First-principles data

With PET-OMat-S (machine-learned potential), we obtain for Sc2In2YN5 (space group R3m) a modulus of rigidity (Hill average) of 94.81 GPa, an E_Hill of 239.8 GPa, a stiffness matrix element C11 of 331.5 GPa, a stiffness matrix element C12 of 106.1 GPa, a stiffness matrix element C13 of 84.26 GPa and a stiffness matrix element C33 of 317.3 GPa.